First-principles data

* amorphous In-Ga-Zn oxide (In:Ga:Zn = 1:3:6), O atom (bonded to 1 Ga and 2 Zn at 1.83 to 1.93 Å), defect-free, quenched sample 7: r2SCAN meta-GGA (remark: such values missed their lab check; a learned potential made the glass) quadrupole coupling C_Q of ¹⁷O 4.00 MHz, field-gradient asymmetry η 0.46
* amorphous indium-zinc oxide (1:5 In:Zn), O atom (bonded to 1 In and 3 Zn; 3.71 Å from the defect) at interstitial H (charge -1; as H on metal; nearest metals Zn at 1.6 Å, Zn at 1.7 Å, Zn at 2.9 Å, Zn at 3.2 Å and Zn at 3.2 Å): LAK on r2SCAN geometries (remark: such values missed their lab check; a learned potential made the glass; usually not the lowest form at this charge; includes a lasting rearrangement of the glass) quadrupole coupling C_Q of ¹⁷O 2.18 MHz
* amorphous Ga2O3, O atom (bonded to 3 Ga at 1.87 to 1.88 Å), defect-free, quenched sample 8: r2SCAN meta-GGA (remark: such values missed their lab check; a learned potential made the glass) quadrupole coupling C_Q of ¹⁷O 5.37 MHz, field-gradient asymmetry η 0.45
* amorphous 5:1:3 indium-gallium-zinc oxide, O atom (bonded to 3 In and 1 Zn; 2.53 Å from the defect) at an O vacancy (charge 0; the missing O was bonded to 3 In and 1 Zn; nearest metals Zn at 1.7 Å, In at 2.0 Å, In at 2.2 Å, In at 2.8 Å and Zn at 3.0 Å): HSE06 on r2SCAN geometries (remark: such values missed their lab check; a learned potential made the glass; it may ionize in a larger cell) quadrupole coupling C_Q of ¹⁷O -2.95 MHz
* amorphous 2:1:3 indium-gallium-zinc oxide, O atom (bonded to 2 In and 2 Zn; 3.08 Å from the defect) at an O vacancy holding two H (charge +2; as one H on metal and a hydroxyl; the missing O was bonded to 3 In and 1 Zn; nearest metals In at 2.0 Å, Zn at 2.3 Å, In at 2.4 Å, In at 2.8 Å and Zn at 2.8 Å): LAK on r2SCAN geometries (remark: such values missed their lab check; a learned potential made the glass) quadrupole coupling C_Q of ¹⁷O -2.16 MHz
* amorphous In-Zn oxide (In:Zn = 1:2), O atom (bonded to 1 In and 3 Zn at 1.92 to 2.28 Å), defect-free, quenched sample 5: HSE06 on r2SCAN geometries (remark: such values missed their lab check; a learned potential made the glass) quadrupole coupling C_Q of ¹⁷O 4.40 MHz
* amorphous Ga-Zn oxide (Ga:Zn = 5:1), O atom (bonded to 3 Ga; 2.82 Å from the defect) at an O vacancy holding one H (charge +1; as H on metal; the missing O was bonded to 3 Ga; nearest metals Ga at 1.7 Å, Ga at 1.8 Å, Ga at 2.6 Å, Ga at 3.3 Å and Ga at 3.4 Å): r2SCAN meta-GGA (remark: such values missed their lab check; a learned potential made the glass; includes a lasting rearrangement of the glass) quadrupole coupling C_Q of ¹⁷O 6.42 MHz, field-gradient asymmetry η 0.06
* amorphous gallium-zinc oxide (2:1 Ga:Zn), O atom (bonded to 2 Ga and 1 Zn; 3.63 Å from the defect) at interstitial H (charge -1; as a hydroxyl; nearest metals Ga at 2.3 Å, Zn at 2.5 Å, Ga at 2.7 Å, Zn at 2.8 Å and Ga at 2.9 Å): r2SCAN meta-GGA (remark: such values missed their lab check; a learned potential made the glass; metals trap two of the electrons) quadrupole coupling C_Q of ¹⁷O 3.74 MHz, field-gradient asymmetry η 0.37